Computed values

crystal & case & method & remark & result \\
\hline
solid C6H14S2Te (SMILES CC(C)S[Te]SC(C)C) & molecular crystal, space group P-1, 2 formula units per primitive cell & r2SCAN+rVV10//rev-vdW-DF2 & the same calculation in rev-vdW-DF2 missed its lab check on differences between like compounds & static sublimation energy (no vibrations) 101.7 kJ/mol; sublimation enthalpy at 298 K 97.4 kJ/mol \\
solid Mn(C17H29)(C13H23) (C17H29 has SMILES CC(C)(C)c1cc(C(C)(C)C)[c-](C(C)(C)C)c1, C13H23 has SMILES C=C(C=C([CH2-])C(C)(C)C)C(C)(C)C) & P21/c phase, molecular solid, 4 formula units in each primitive cell & r2SCAN+rVV10//rev-vdW-DF2 & the same calculation in rev-vdW-DF2 missed its lab check on differences between like compounds & static sublimation energy (no vibrations) 159.3 kJ/mol; sublimation enthalpy at 298 K (estimated as the static energy minus 2RT) 154.4 kJ/mol \\
solid Co(C9H18N)4 (C9H18N has SMILES CC(C)(C)C(=[N-])C(C)(C)C) & P-1 phase, molecular solid, 2 formula units in each primitive cell & r2SCAN+rVV10//rev-vdW-DF2 & the same calculation in rev-vdW-DF2 missed its lab check on differences between like compounds; the functionals differ unusually, so an electronic state is unsure & static sublimation energy (no vibrations) 166.9 kJ/mol; sublimation enthalpy at 298 K (estimated as the static energy minus 2RT) 162.0 kJ/mol \\
solid MnSn(C12H26N2)(C5H5)(CO)2 (C12H26N2 has SMILES CC([N-]C(C)(C)C)C(C)[N-]C(C)(C)C) & molecular crystal, space group P21/c, 4 formula units per primitive cell, an ordered model of a disordered crystal & PBE0-D4//rev-vdW-DF2 & the same calculation in rev-vdW-DF2 missed its lab check on differences between like compounds & static sublimation energy (no vibrations) 123.3 kJ/mol; sublimation enthalpy at 298 K (estimated as the static energy minus 2RT) 118.3 kJ/mol; D4 dispersion part of the static sublimation energy 139.3 kJ/mol \\
solid Os(C8H10O)(acac)2 (C8H10O has SMILES C1=CC2CC=CC(C1)O2) & molecular crystal, space group P-1, 2 formula units per primitive cell, hypothetical packing copied from the Ru analogue & PBE0-D4//rev-vdW-DF2 & the same calculation in rev-vdW-DF2 missed its lab check on differences between like compounds & static sublimation energy (no vibrations) 129.0 kJ/mol; sublimation enthalpy at 298 K 122.7 kJ/mol; D4 dispersion part of the static sublimation energy 141.6 kJ/mol \\
solid La(C2H12B2N)3(thf) (C2H12B2N has SMILES [BH3-][N+]([BH3-])(C)C) & molecular crystal, space group Pca21, 8 formula units per primitive cell, hypothetical packing copied from the Nd analogue, an ordered model of a disordered crystal & PBE0-D4//rev-vdW-DF2 & the same calculation in rev-vdW-DF2 missed its lab check on differences between like compounds & static sublimation energy (no vibrations) 118.7 kJ/mol; sublimation enthalpy at 298 K (estimated as the static energy minus 2RT) 113.8 kJ/mol; D4 dispersion part of the static sublimation energy 126.5 kJ/mol \\
solid Al(C5Me5)2H & crystal type: molecular, space group: Pbca, formula units per cell: 8 & PBE0-D4//rev-vdW-DF2 & the same calculation in rev-vdW-DF2 missed its lab check on differences between like compounds & static sublimation energy (no vibrations) 96.1 kJ/mol; sublimation enthalpy at 298 K (estimated as the static energy minus 2RT) 91.1 kJ/mol; D4 dispersion part of the static sublimation energy 112.9 kJ/mol \\
solid Ti(C15H21N3Si)(NMe2)2 (C15H21N3Si has SMILES Cc1c(C)c(C)[c-]([Si](C)(C)[N-]c2ncccn2)c1C) & molecular crystal, space group P21/c, 8 formula units per primitive cell & r2SCAN-D4//rev-vdW-DF2 & the same calculation in rev-vdW-DF2 missed its lab check on differences between like compounds & static sublimation energy (no vibrations) 123.0 kJ/mol; sublimation enthalpy at 298 K (estimated as the static energy minus 2RT) 118.0 kJ/mol; D4 dispersion part of the static sublimation energy 87.3 kJ/mol \\
sublimation 1/2 Al2(hmds)2(Me)2(NH2)2(s) → AlC7H23N2Si2(g) & molecular solid, P21/c, 2 f.u. per primitive cell, assumed isostructural with the gallium analogue & rev-vdW-DF2 & this method missed its lab check on differences between like compounds; this functional's sublimation energies depend on the pseudopotentials & static sublimation energy (no vibrations) 188.5 kJ/mol; sublimation enthalpy at 298 K 180.8 kJ/mol \\
sublimation 1/2 Os2(C5Me5)2H4(s) → OsC10H17(g) & P2/c phase, molecular solid, 2 formula units in each primitive cell & r2SCAN+rVV10//rev-vdW-DF2 & the same calculation in rev-vdW-DF2 missed its lab check on differences between like compounds & static sublimation energy (no vibrations) 326.6 kJ/mol; sublimation enthalpy at 298 K 320.0 kJ/mol \\
sublimation 1/3 Ga3(CH2SiMe3)6(N3)3(s) → GaC8H22N3Si2(g) (CH2SiMe3 has SMILES C[Si](C)(C)[CH2-]) & P-1 phase, molecular solid, 2 formula units in each primitive cell & r2SCAN+rVV10//rev-vdW-DF2 & the same calculation in rev-vdW-DF2 missed its lab check on differences between like compounds & static sublimation energy (no vibrations) 156.4 kJ/mol; sublimation enthalpy at 298 K (estimated as the static energy minus 2RT) 151.4 kJ/mol \\
sublimation 1/2 Ga2(tBu)4(CH5N2)2(s) → GaC9H23N2(g) (CH5N2 has SMILES C[N-]N) & disordered molecular solid treated as ordered, P21/c symmetry, primitive cell of 2 formula units, packing assumed from the corresponding aluminum compound & rev-vdW-DF2 & this method missed its lab check on differences between like compounds; this functional's sublimation energies depend on the pseudopotentials & static sublimation energy (no vibrations) 143.4 kJ/mol; sublimation enthalpy at 298 K 139.5 kJ/mol \\
solid Ni(tBu-dad)2 & molecular crystal, space group P21/c & r2SCAN-D4//rev-vdW-DF2 & the same calculation in rev-vdW-DF2 missed its lab check on differences between like compounds & static sublimation energy (no vibrations) 113.1 kJ/mol; sublimation enthalpy at 298 K 110.2 kJ/mol; D4 dispersion part of the static sublimation energy 81.9 kJ/mol \\
solid Lu(bipy)(C6H9O2)3 (C6H9O2 has SMILES CCC(=O)C=C(C)[O-]) & molecular crystal, space group P21/c, 4 formula units per primitive cell, hypothetical packing copied from the Er analogue & r2SCAN+rVV10//rev-vdW-DF2 & the same calculation in rev-vdW-DF2 missed its lab check on differences between like compounds & static sublimation energy (no vibrations) 222.2 kJ/mol; sublimation enthalpy at 298 K (estimated as the static energy minus 2RT) 217.2 kJ/mol \\
sublimation of solid MoSF$_4$ to gaseous MoSF$_4$ & chain structure, space group Pca21, 24 formula units per primitive cell & rev-vdW-DF2 & this method missed its lab check on differences between like compounds; the volume may be wrong, to judge by measurements; this functional's sublimation energies depend on the pseudopotentials & static sublimation energy (no vibrations) 64.5 kJ/mol; sublimation enthalpy at 298 K (estimated as the static energy minus 2RT) 59.6 kJ/mol \\
solid Fe(C8H9O2)2 (C8H9O2 has SMILES CCOC([O-])=C1C=CC=C1) & P21/c phase, molecular solid, 4 formula units in each primitive cell & PBE0-D4//rev-vdW-DF2 & the same calculation in rev-vdW-DF2 missed its lab check on differences between like compounds & static sublimation energy (no vibrations) 108.0 kJ/mol; sublimation enthalpy at 298 K (estimated as the static energy minus 2RT) 103.0 kJ/mol; D4 dispersion part of the static sublimation energy 115.6 kJ/mol \\
solid Yb(C11H21Si2)3 (C11H21Si2 has SMILES C[Si](C)(C)c1cc[c-]([Si](C)(C)C)c1) & molecular crystal, space group P21/c, 4 formula units per primitive cell & PBE0-D4//rev-vdW-DF2 & the same calculation in rev-vdW-DF2 missed its lab check on differences between like compounds & static sublimation energy (no vibrations) 154.5 kJ/mol; sublimation enthalpy at 298 K (estimated as the static energy minus 2RT) 149.6 kJ/mol; D4 dispersion part of the static sublimation energy 193.8 kJ/mol \\
solid Lu(C10H10F7O2)3(phen) (C10H10F7O2 has SMILES CC(C)(C)C(=O)C=C([O-])C(F)(F)C(F)(F)C(F)(F)F) & molecular solid, P21/c, 4 f.u. per primitive cell, assumed isostructural with the dysprosium analogue & r2SCAN-D4//rev-vdW-DF2 & the same calculation in rev-vdW-DF2 missed its lab check on differences between like compounds & static sublimation energy (no vibrations) 175.4 kJ/mol; sublimation enthalpy at 298 K (estimated as the static energy minus 2RT) 170.5 kJ/mol; D4 dispersion part of the static sublimation energy 124.4 kJ/mol \\
sublimation Li2(hmds)2(C5H10O)2(s) → Li2(hmds)2(C5H10O)2(g) (C5H10O has SMILES C1CCOCC1) & P21/c phase, molecular solid, 4 formula units in each primitive cell & rev-vdW-DF2 & this method missed its lab check on differences between like compounds; this functional's sublimation energies depend on the pseudopotentials & static sublimation energy (no vibrations) 154.9 kJ/mol; sublimation enthalpy at 298 K (estimated as the static energy minus 2RT) 150.0 kJ/mol; energy to separate the crystal into unrelaxed molecules 163.0 kJ/mol; energy change of a free molecule on relaxing from its shape in the crystal -8.0 kJ/mol \\
solid Re(C$_7$H$_{15}$O$_2$)O$_3$ (SMILES of C$_7$H$_{15}$O$_2$: COC(C)(C)C(C)(C)[O-]) & crystal type: molecular, space group: Pbca, formula units per cell: 8 & r2SCAN+rVV10//rev-vdW-DF2 & the same calculation in rev-vdW-DF2 missed its lab check on differences between like compounds & static sublimation energy (no vibrations) 120.4 kJ/mol; sublimation enthalpy at 298 K (estimated as the static energy minus 2RT) 115.5 kJ/mol \\
solid Pt(C8H8NO)2 (C8H8NO has SMILES CC([O-])=Cc1ccccn1) & molecular solid, P21/c, 2 f.u. per primitive cell, assumed isostructural with the palladium analogue & PBE0-D4//rev-vdW-DF2 & the same calculation in rev-vdW-DF2 missed its lab check on differences between like compounds & static sublimation energy (no vibrations) 145.4 kJ/mol; sublimation enthalpy at 298 K 141.6 kJ/mol; D4 dispersion part of the static sublimation energy 168.8 kJ/mol \\
solid V(C12H18N)2 (C12H18N has SMILES c1c[cH-]c(CCN2CCCCC2)c1) & molecular crystal, space group P21/c, 2 formula units per primitive cell & PBE0-D4//rev-vdW-DF2 & the same calculation in rev-vdW-DF2 missed its lab check on differences between like compounds & static sublimation energy (no vibrations) 132.7 kJ/mol; sublimation enthalpy at 298 K (estimated as the static energy minus 2RT) 127.8 kJ/mol; D4 dispersion part of the static sublimation energy 145.0 kJ/mol \\
the sublimation Bi2(Et)4(s) → Bi2(Et)4(g) & molecular crystal, space group P21/c, 2 formula units per primitive cell & rev-vdW-DF2 & this method missed its lab check on differences between like compounds; this functional's sublimation energies depend on the pseudopotentials & static sublimation energy (no vibrations) 99.9 kJ/mol; sublimation enthalpy at 298 K 96.2 kJ/mol; energy to separate the crystal into unrelaxed molecules 103.7 kJ/mol; energy change of a free molecule on relaxing from its shape in the crystal -3.9 kJ/mol \\
solid Fe(C8H7)(C5H5) (C8H7 has SMILES CC#Cc1ccc[cH-]1) & molecular crystal, space group P-1, 4 formula units per primitive cell & r2SCAN+rVV10//rev-vdW-DF2 & the same calculation in rev-vdW-DF2 missed its lab check on differences between like compounds & static sublimation energy (no vibrations) 105.5 kJ/mol; sublimation enthalpy at 298 K 99.6 kJ/mol \\